Computed values

Al6N5As (space group P31m) | PBEsol (remark: doubtful) | harmonic average of the effective mass of holes over crystal directions 1.618 m₀
BiCuHfS4 (space group Imma, #74) | GAM | harmonic average of the effective mass of holes over crystal directions 0.514 m₀
Mg4ZnSe2Te3 (space group R3m) | r2SCAN | harmonic average of the effective mass of holes over crystal directions 0.517 m₀
Sc4Se3STe2 (space group C2) | r2SCAN+SOC | harmonic average of the effective mass of holes over crystal directions 0.266 m₀
BeZnSn2As4 (space group I-4, #82) | PBEsol | harmonic average of the effective mass of holes over crystal directions 0.078 m₀
LiZrRhPb (space group F-43m, #216) | PBEsol (remark: doubtful) | harmonic average of the effective mass of holes over crystal directions 0.919 m₀
ordered Mg0.6Zn0.4Se0.2Te0.8 (space group R3m, #160) | PBEsol | harmonic average of the effective mass of holes over crystal directions 0.331 m₀
ordered LaTlS0.5Se1.5 (space group P3m1, #156) | rMGGAC | harmonic average of the effective mass of holes over crystal directions 0.410 m₀
AuBS2 (space group I-42d) | r2SCAN | harmonic average of the effective mass of holes over crystal directions 0.660 m₀
In2Al5Sb7 (space group R3m, #160) | LDA | harmonic average of the effective mass of holes over crystal directions 0.115 m₀
Rb5NaS2Te (space group P4/mmm, #123) | TM (remark: doubtful) | harmonic average of the effective mass of holes over crystal directions 2.441 m₀
TiN2O6F2 (space group P-3, #147) | rVV10 (remark: doubtful) | harmonic average of the effective mass of holes over crystal directions 2.360 m₀
LiCa2AgCl6 (space group R3, #146) | PBEsol+D3(BJ) | harmonic average of the effective mass of holes over crystal directions 3.106 m₀
RbAu3Te2 (space group P-3m1) | mBEEF (remark: doubtful: it relaxed to a cell whose proportions differ from the given one's by over 8%) | harmonic average of the effective mass of holes over crystal directions 0.914 m₀
ordered Mg0.25Cd0.25Zn0.5S (space group R3m, #160) | LDA | harmonic average of the effective mass of holes over crystal directions 0.499 m₀ | polycrystalline shear modulus in the Voigt-Reuss-Hill approximation 22.33 GPa | Young's modulus (Voigt–Reuss–Hill average) 61.20 GPa | c11 110.7 GPa | c12 64.28 GPa
ordered Mg0.2Zn0.8Te (space group I-4, #82) | PBEsol | harmonic average of the effective mass of holes over crystal directions 0.221 m₀ | polycrystalline shear modulus in the Voigt-Reuss-Hill approximation 20.46 GPa | Young's modulus (Voigt–Reuss–Hill average) 53.60 GPa | c11 69.39 GPa | c12 33.00 GPa
HgBe3S3Se (space group R3m, #160) | PBEsol | harmonic average of the effective mass of holes over crystal directions 0.634 m₀ | polycrystalline shear modulus in the Voigt-Reuss-Hill approximation 41.80 GPa | Young's modulus (Voigt–Reuss–Hill average) 106.5 GPa | c11 128.1 GPa | c12 44.32 GPa
AlNbO4 (space group F-43m, #216) | r2SCAN+D3(BJ)-ATM (remark: doubtful) | harmonic average of the effective mass of holes over crystal directions 2.349 m₀
ordered AgIn0.5Ga0.5O2 (space group P-3m1, #164) | mTASK (remark: doubtful) | harmonic average of the effective mass of holes over crystal directions 1.159 m₀
HgCaC4N4S4 (space group I-4) | r2SCAN (remark: doubtful) | harmonic average of the effective mass of holes over crystal directions 3.333 m₀
Fr3LaF6 (space group I4/m, #87) | BEEF-vdW (remark: doubtful) | harmonic average of the effective mass of holes over crystal directions 1.599 m₀
Ga2SeTe2 (space group Imm2, #44) | LDA | harmonic average of the effective mass of holes over crystal directions 0.410 m₀ | polycrystalline shear modulus in the Voigt-Reuss-Hill approximation 19.89 GPa | Young's modulus (Voigt–Reuss–Hill average) 49.46 GPa | VRH Poisson's ratio 0.243 | longitudinal sound speed in the polycrystalline material 3.243 km/s
K2TlTaSe4 (space group I-42m, #121) | r2SCAN+D3(BJ)-ATM (remark: doubtful) | harmonic average of the effective mass of holes over crystal directions 1.040 m₀
AgZn2AlO4 (space group I-42m, #121) | r2SCAN | harmonic average of the effective mass of holes over crystal directions 2.217 m₀ | highest phonon frequency at q = 0 for the cell used in the calculation 733.2 cm-1
NaHSe (space group Amm2, #38) | LDA | harmonic average of the effective mass of holes over crystal directions 0.764 m₀
Rb3AuI2 (space group I4/mmm, #139) | PBEsol | harmonic average of the effective mass of holes over crystal directions 1.818 m₀ | polycrystalline shear modulus in the Voigt-Reuss-Hill approximation 5.18 GPa | Young's modulus (Voigt–Reuss–Hill average) 13.43 GPa | c11 17.71 GPa | c12 12.50 GPa
CsKScBiTe4 (space group P2/m, #10) | LDA (remark: doubtful) | harmonic average of the effective mass of holes over crystal directions 0.465 m₀
TiSi5C6 (space group R3, #146) | LAK | harmonic average of the effective mass of holes over crystal directions 1.530 m₀
B3P2N (space group P3m1, #156) | MVS | harmonic average of the effective mass of holes over crystal directions 0.343 m₀
ordered In0.5Ga0.25Al0.25Sb (space group I-4, #82) | LDA (remark: doubtful: the gap is so narrow that the bands may be inverted) | harmonic average of the effective mass of holes over crystal directions 0.049 m₀
Cd8S7O (space group P3m1) | vdW-DF3-opt2 | harmonic average of the effective mass of holes over crystal directions 0.242 m₀
Cu2ZnCl4 (space group I-42m, #121) | PBEsol | harmonic average of the effective mass of holes over crystal directions 1.496 m₀ | polycrystalline shear modulus in the Voigt-Reuss-Hill approximation 10.48 GPa | Young's modulus (Voigt–Reuss–Hill average) 27.50 GPa | c11 31.22 GPa | c12 18.47 GPa